First-principles data

With transition-state theory on rev-vdW-DF2//r2SCAN+rVV10, we obtain for the reaction Ru(tmm)(CO)3 → Ru(tmm)(CO)2* + CO (Ru(tmm)(CO)3 = tricarbonyl(trimethylenemethane)ruthenium) at a full inhibitor layer of butanoic acid (bound by nPrCOOH + OH* → C4H7O2* + H2O; 0.7 per nm²) on SiOCH, modeled as methylated amorphous SiO2 with 2.8 Si-CH3 and 1.4 OH per nm² (1.45 nm² cell, gas at 10 Pa) (remark: not checked against measurements; an unconfirmed saddle; one patch of a glass that a learned potential made; the slab may have a lower form; with estimated vibrations) a log10 of the net rate per site in s⁻¹, ignoring competing reactions (150 °C) of -16.3, a log10 of the net rate per site in s⁻¹, ignoring competing reactions (250 °C) of -13.3 and a log10 of the net rate per site in s⁻¹, ignoring competing reactions (350 °C) of -11.3.
With transition-state theory on optB88-vdW//r2SCAN+rVV10, we obtain for the reaction Hf(NMe2)4 → Hf(NMe2)3* + NMe2* (Hf(NMe2)4 = tetrakis(dimethylamido)hafnium) at a full inhibitor layer of butanal (bound by butanal → C4H7O* + ½ H2; 5.9 per nm²), less one molecule per cell, on pristine Mo(110) (1.54 nm² cell, gas at 10 Pa) (remark: not checked against measurements; from a constrained structure, not a true saddle; the final products' energy is unknown; with estimated vibrations) a log10 of the net rate per site in s⁻¹, ignoring competing reactions (150 °C) of -56.4, a log10 of the net rate per site in s⁻¹, ignoring competing reactions (250 °C) of -46.8 and a log10 of the net rate per site in s⁻¹, ignoring competing reactions (350 °C) of -40.3.
Calculations on the reaction Ru(tmm)(CO)3 → Ru(tmm)(CO)2* + CO (Ru(tmm)(CO)3 = tricarbonyl(trimethylenemethane)ruthenium) at a full inhibitor layer of (dimethylamino)trimethylsilane (bound by SiMe3(NMe2) + H* → SiC3H9* + C2H7N; 2.0 per nm²) on β-Si3N4(0001) with mixed OH/NH termination (6.0 and 6.0 groups per nm², respectively) (1.50 nm² cell, gas at 10 Pa) with transition-state theory on optB88-vdW//r2SCAN+rVV10 (remark: not checked against measurements; a higher saddle may lie on the way; an unconfirmed saddle; the slab has a lower form; with estimated vibrations) yield a log10 of the net rate per site in s⁻¹, ignoring competing reactions (150 °C) of -29.3, a log10 of the net rate per site in s⁻¹, ignoring competing reactions (250 °C) of -23.7 and a log10 of the net rate per site in s⁻¹, ignoring competing reactions (350 °C) of -19.9.
With transition-state theory on HSE06-D3(BJ)//r2SCAN+rVV10, we obtain for the reaction [C2H3O2]* + WF6 → F* + [C2H3O2]WF5* at a full inhibitor layer of acetic acid (bound by AcOH + OH* → C2H3O2* + H2O; 5.4 per nm²) on a-Al2O3 with a surface OH coverage of 7.2 per nm² (1.11 nm² cell, gas at 10 Pa) (remark: not checked against measurements; an unconfirmed saddle; one patch of a glass that a learned potential made; other bonds change too; the product can fall back, so it assumes a further step that takes 1 s; the reference layer relaxed to a lower form; the slab has a lower form; with estimated vibrations) a log10 of the net rate per site in s⁻¹, ignoring competing reactions (250 °C) of -17.0, a log10 of the net rate per site in s⁻¹, ignoring competing reactions (400 °C) of -16.2 and a log10 of the net rate per site in s⁻¹, ignoring competing reactions (550 °C) of -15.6.
With transition-state theory on r2SCAN+rVV10, we obtain for the reaction imidazole → N2C3H3* + H* (by N-H scission) on pristine W(110) (1.13 nm² cell, gas at 10 Pa) (remark: this method missed its lab check on sticking probabilities; assumes that the H is carried off; with estimated vibrations) a log10 of the net rate per site in s⁻¹, ignoring competing reactions (150 °C) of 3.0, a log10 of the net rate per site in s⁻¹, ignoring competing reactions (250 °C) of 4.3, a log10 of the net rate per site in s⁻¹, ignoring competing reactions (350 °C) of 4.4 and a log10 of the net rate per site in s⁻¹, ignoring competing reactions (450 °C) of 4.4.
Calculations on the reaction [C4H7O2]* + Hf(NMe2)4 → NMe2* + [C4H7O2]Hf(NMe2)3* (Hf(NMe2)4 = tetrakis(dimethylamido)hafnium) at a full inhibitor layer of butanoic acid (bound by nPrCOOH → C4H7O2* + ½ H2; 6.3 per nm²), less one molecule per cell, on pristine Ru(0001) (1.57 nm² cell, gas at 10 Pa) with transition-state theory on r2SCAN+rVV10 (remark: not checked against measurements; from a constrained structure, not a true saddle; the final products' energy is unknown; with estimated vibrations) yield a log10 of the net rate per site in s⁻¹, ignoring competing reactions (150 °C) of -66.9, a log10 of the net rate per site in s⁻¹, ignoring competing reactions (250 °C) of -55.4 and a log10 of the net rate per site in s⁻¹, ignoring competing reactions (350 °C) of -47.5.
With transition-state theory on r2SCAN+rVV10, we obtain for the reaction Hf(OtBu)4 → Hf(OtBu)3* + OtBu* (Hf(OtBu)4 = tetrakis(tert-butoxo)hafnium) at a full inhibitor layer of pyridine (bound by pyridine → C5H4N* + ½ H2; 4.7 per nm²), less one molecule per cell, on bare Cu(111) (1.48 nm² cell, gas at 10 Pa) (remark: not checked against measurements; a surface atom is drawn up, over an unknown barrier; from a constrained structure, not a true saddle; the final products' energy is unknown; with estimated vibrations) a log10 of the net rate per site in s⁻¹, ignoring competing reactions (150 °C) of -36.3, a log10 of the net rate per site in s⁻¹, ignoring competing reactions (250 °C) of -30.2 and a log10 of the net rate per site in s⁻¹, ignoring competing reactions (350 °C) of -26.0.
Calculations on the reaction [C4H10N]* + HfCp(NMe2)3 → NMe2* + [C4H10N]Hf(C5H5)(NMe2)2 (HfCp(NMe2)3 = (cyclopentadienyl)tris(dimethylamido)hafnium) at a full inhibitor layer of butylamine (bound by BuNH2 + OH* → C4H10N* + H2O; 4.2 per nm²), less one molecule per cell, on a-HfO2 with a surface OH coverage of 6.7 per nm² (1.19 nm² cell, gas at 10 Pa) with transition-state theory on r2SCAN+rVV10 (remark: not checked against measurements; from a constrained structure, not a true saddle; in the adsorbed product the ligand only bridges to the surface; one patch of a glass that a learned potential made; the constraint may raise the top; with estimated vibrations) yield a log10 of the net rate per site in s⁻¹, ignoring competing reactions (150 °C) of -13.7, a log10 of the net rate per site in s⁻¹, ignoring competing reactions (250 °C) of -12.5 and a log10 of the net rate per site in s⁻¹, ignoring competing reactions (350 °C) of -11.6.